Mg2Y3Sc [P4/mmm]
functional: WC
average DOS within approximately ±0.4 eV of the Fermi level: 1.384 states/eV per atom

Zr3S2Te4 [P3m1], Bi substituting for Zr (site 2 of 3), 1 in 12
functional: r2SCAN+D3(BJ)-ATM
average DOS within approximately ±0.4 eV of the Fermi level: 0.184 states/eV per atom

triclinic Ca5Pt2 [P-1, no. 2]
functional: HSEsol
average DOS within approximately ±0.4 eV of the Fermi level: 0.441 states/eV per atom

rhombohedral Ta2V3Ni [R-3m, no. 166]
functional: HISS
average DOS within approximately ±0.4 eV of the Fermi level: 0.785 states/eV per atom

Mg15Y [P-6m2]
functional: r²SCAN
average DOS within approximately ±0.4 eV of the Fermi level: 0.454 states/eV per atom

trigonal SrMgAl2Si2 [P-3m1, no. 164]
functional: MS2
average DOS within approximately ±0.4 eV of the Fermi level: 0.280 states/eV per atom

orthorhombic Sc4FeCu3 [Pmmm, no. 47]
functional: r²SCAN
average DOS within approximately ±0.4 eV of the Fermi level: 0.664 states/eV per atom

orthorhombic Sn3Ge2Si [Pmm2, no. 25]
functional: HSE06
average DOS within approximately ±0.4 eV of the Fermi level: 0.052 states/eV per atom

cubic AgCu4Bi [F-43m, no. 216], Pd_Cu, substitution level 1/16
functional: PBEsol
average DOS within approximately ±0.4 eV of the Fermi level: 0.302 states/eV per atom

tetragonal Ta2MoGa2 [P4/mbm, no. 127]
functional: BLYP
average DOS within approximately ±0.4 eV of the Fermi level: 0.388 states/eV per atom

tetragonal Mg2YSnN [P4/mmm, no. 123], V_Sn[0], 30 atoms per supercell
functional: r²SCAN
average DOS within approximately ±0.4 eV of the Fermi level: 0.176 states/eV per atom

Heusler FeCo2Ge, Pt_Ge, 12.5% Pt-doped
functional: r²SCAN
average DOS within approximately ±0.4 eV of the Fermi level: 0.343 states/eV per atom
spin polarization near EF: -1.18 %
total magnetization of the cell: 47.29 Bohr magnetons
largest single-site spin moment (m_max): 3.119 Bohr magnetons

trigonal Y3NiSn5 [P31m, no. 157]
functional: sX-LDA
average DOS within approximately ±0.4 eV of the Fermi level: 0.493 states/eV per atom

Rh2Cd5 [Pbam]
functional: r²SCAN
average DOS within approximately ±0.4 eV of the Fermi level: 0.373 states/eV per atom

NiCu2O4 [Fddd], Co substituting for Ni, 1 in 4
functional: HSE06
average DOS within approximately ±0.4 eV of the Fermi level: 0.164 states/eV per atom
spin polarization near EF: -98.61 %
total magnetization of the cell: 9 Bohr magnetons
largest single-site spin moment (m_max): 2.995 Bohr magnetons

orthorhombic Ni5Ge2 [Cccm, no. 66], V_Ge[0], 28 atoms per supercell
functional: mBEEF
average DOS within approximately ±0.4 eV of the Fermi level: 0.809 states/eV per atom

antiperovskite Co3AlC, V_C[0], 35 atoms per supercell
functional: HSE06
average DOS within approximately ±0.4 eV of the Fermi level: 0.189 states/eV per atom
spin polarization near EF: 31.30 %
total magnetization of the cell: 23.64 Bohr magnetons
largest single-site spin moment (m_max): 1.312 Bohr magnetons

tetragonal YRu4P2 [P4_2/mnm, no. 136], Os_Ru, substitution level 1/16
functional: PBEsol
average DOS within approximately ±0.4 eV of the Fermi level: 0.748 states/eV per atom

orthorhombic TaTi7N4 [Imma, no. 74], dopant pair: middle
functional: r²SCAN
average DOS within approximately ±0.4 eV of the Fermi level: 0.453 states/eV per atom

monoclinic NiV2Se6 [C2/m, no. 12], Ti_V, substitution level 1/6
functional: LDA
average DOS within approximately ±0.4 eV of the Fermi level: 0.397 states/eV per atom

monoclinic Y6Se2S3 [C2/m, no. 12], Hf_Y (next to 6 S), substitution level 1/18
functional: r2SCAN+SOC
average DOS within approximately ±0.4 eV of the Fermi level: 0.594 states/eV per atom

TaFePt14 [P4/mmm]
functional: r²SCAN
average DOS within approximately ±0.4 eV of the Fermi level: 0.928 states/eV per atom
spin polarization near EF: -2.58 %
largest single-site spin moment (m_max): 3.601 Bohr magnetons

Pd7WAl16 [Fmmm], close pair
functional: AM05
average DOS within approximately ±0.4 eV of the Fermi level: 0.387 states/eV per atom

Pd5Ag2 [C2/c], Pb substituting for Ag, 25% Pb
functional: vdW-DF-cx
average DOS within approximately ±0.4 eV of the Fermi level: 1.039 states/eV per atom

hexagonal Ta4SbS7 [P-6m2, no. 187], dopant pair: middle
functional: rVV10
average DOS within approximately ±0.4 eV of the Fermi level: 0.603 states/eV per atom
defect pairing energy (negative when pairing is favourable): 0.081 eV

ScWCr4 [F-43m], Mo substituting for W, 25% Mo
functional: HSE06
average DOS within approximately ±0.4 eV of the Fermi level: 0.407 states/eV per atom

Ag3SF2 [C2/m]
functional: HSE06
average DOS within approximately ±0.4 eV of the Fermi level: 0.203 states/eV per atom

rhombohedral CoCu4Al2 [R-3m, no. 166]
functional: r²SCAN
average DOS within approximately ±0.4 eV of the Fermi level: 0.390 states/eV per atom
spin polarization near EF: -23.86 %
largest single-site spin moment (m_max): 1.354 Bohr magnetons

hexagonal ordered In0.25Ga0.75Te [P6_3mc, no. 186]
functional: rVV10
remark: doubtful: the average over energy may be far from the value at the Fermi level itself, and can even change the other way
average DOS within approximately ±0.4 eV of the Fermi level: 0.053 states/eV per atom

tetragonal Ba2SrZn [P4/mmm, no. 123]
functional: LDA
average DOS within approximately ±0.4 eV of the Fermi level: 0.949 states/eV per atom

Ge2S3Te, sheet
functional: r²SCAN
average DOS within approximately ±0.4 eV of the Fermi level: 0.200 states/eV per atom

zircon-type LuCrO4
functional: r²SCAN
average DOS within approximately ±0.4 eV of the Fermi level: 0.336 states/eV per atom
spin polarization near EF: 99.87 %
largest single-site spin moment (m_max): 0.877 Bohr magnetons